First-principles data

optB88-vdW//rev-vdW-DF2 gives H2O adsorbed on the Ru(0001) surface at an ethylbenzene precoverage of 1.3 nm⁻² (1.59 nm² cell, PhEt: ethylbenzene) (remark: the same calculation in rev-vdW-DF2 missed its lab check on clean surfaces; the clean surface's cell may differ in width) a change in adsorption energy from the clean surface (positive if weaker) of 0.06 eV. scalar-relativistic PBE0 gives a single gas-phase pair of neutral Cr and Rh atoms (lowest electronic state found, relative to the separate atoms) (remark: not checked against measurements) an interaction energy (1.2 Å apart) of 36.35 eV, an interaction energy (1.3 Å apart) of 20.61 eV, an interaction energy (1.4 Å apart) of 11.34 eV, an interaction energy (1.5 Å apart) of 6.023 eV, an interaction energy (1.6 Å apart) of 2.692 eV and an interaction energy (1.8 Å apart) of -0.262 eV. hybrid DFT (HSE06) gives interstitial H near the interface of amorphous SiO2 on amorphous InGaZnO4 (0.3 Å into the amorphous SiO2 from interface 2, bonded to 1 O at charge +1, bonded to 1 In + 1 Zn at charge -1, Fermi level at the VBM of amorphous InGaZnO4, against H2 molecules) (remark: one site in one model; the H stays a proton, with its electrons on the stack's own atoms; a charge may be bound only by the small cell; not checked against measurements) a formation energy (charge 0) of 0.39 eV. r²SCAN on HSE06 geometries gives interstitial F next to interstitial H in α-quartz SiO2 (P3221) (charge -1, spin 1/2, about C1 symmetry, nucleus: Si with 4 O at 1.66 to 1.72 Å and 1 F at 1.70 Å, 2.18 Å from the atom with the most spin) (remark: this charge is never the stable one; the isotropic part lacks core polarization) an isotropic ²⁹Si hyperfine coupling a of 17.5 MHz and an axial ²⁹Si hyperfine coupling b (A∥ = a + 2b) of -0.70 MHz.